Simulation summary

cubic Rb2ScO6Cl (space group Fm-3m) by PBEsol => heat of formation -0.96 eV/atom
rhombohedral PbHg3ZnTe5 (space group R3m) by r2SCAN => heat of formation -0.26 eV/atom
ZrRhPtIn (space group I-4m2) by r2SCAN => heat of formation -0.87 eV/atom
Zr2TiSnS6Se2 (space group Cm) by LDA (remark: doubtful: it includes the strain energy of another functional's geometry) => heat of formation -1.22 eV/atom